| compound | symmetry | system | functional | result | observed |
|---|---|---|---|---|---|
| BeC2N2Sr2 | I4/mmm | - | r2SCAN | net spin moment 0.00 Bohr magnetons per atom | - |
| K3S4Ta | Pnma | - | r2SCANh | calculated E_g^dir 3.75 eV; calculated SOC-corrected band gap 3.73 eV; crystal density 2.99 g/cc; energy above the lowest-energy combination of other phases -201 meV per atom | - |
| KLiIr2Te4 | P-3m1 | - | r2SCAN | cell volume per atom 25.1 Å³ per atom | - |
| BeN2Si | Pm | - | r2SCANh | formation energy -1.42 eV per atom | - |
| RuZn3 | Pm-3m | - | r2SCAN | net spin moment 0.00 Bohr magnetons per atom | - |
| GdMg6 | R-3m | - | PBE | formation energy -0.02 eV per atom | - |
| Ni3(SeO3)3·H2O | P-1 | - | r2SCAN+U | formation energy -1.10 eV per atom | - |
| Sr2HfZrO6 | Fm-3m | - | PBE | net spin moment 0.00 Bohr magnetons per atom | - |
| F6NaRb2Y | I4/m | - | r2SCAN+rVV10 | calculated E_g^dir 7.67 eV | - |
| AsCoHf2 | P21/m | - | r2SCAN | crystal density 11.96 g/cc; energy above the lowest-energy combination of other phases 26 meV per atom; E_coh 5.84 eV per atom; Fermi-level density of states 0.55 per eV per atom | - |
| Fe2MnO4 | Cmcm | - | HSE06 | largest atomic magnetic moment 4.15 μ_B; μ_0M_s 0.00 T; energetic preference for ferromagnetism over the lowest-lying alternative ordering -126 meV per magnetic atom | Fe2MnO4 (spinel, Fd-3m): ordered moment = 4.6 μB (for Mn, 4.2 K, tetrahedral A site, neutron diffraction), saturation magnetisation = 0.52 T (300 K) |
| K2Se9Ta3 | Cm | spin polarization neglected | r2SCAN | crystal density 5.15 g/cc; E_coh 4.39 eV per atom; Fermi-level density of states 0.181 per eV per atom | - |
| Cl6FeLiTl2 | P4/mbm | transition: Néel | r2SCAN linear response | Weiss constant θ from linear-response J_ij -496 K; linear-response magnon bandwidth W 58 meV; magnon velocity v_m calculated by the linear-response method 29.9 km/s | - |
| AuCaF7 | P-1 | - | PBE | net spin moment 0.00 Bohr magnetons per atom | - |
| O5VW | P4/n | - | r2SCAN+U | crystal density 5.46 g/cc; energy above the lowest-energy combination of other phases 34 meV per atom | - |
| AlZr2 | I4/mmm | - | PBE | cell volume per atom 20.8 Å³ per atom | - |